Task: estimate the RPBE//rev-vdW-DF2 result for N(CH3)2(a) → CH3NCH2(a) + H(a) on the Mo(110) facet (remark: not checked against measurements).
Answer: energy of reaction with all species adsorbed separately -0.68 eV

Q: What does optB88-vdW//rev-vdW-DF2 give for the reaction Ru(CH2CHCHCH2)(PhEt)* → Ru(PhEt)* + CH2CHCHCH2* on Ru(0001) (PhEt: ethylbenzene) (remark: this method puts whole depositions too far uphill)?
A: The energy of reaction with all species adsorbed separately is -0.86 eV.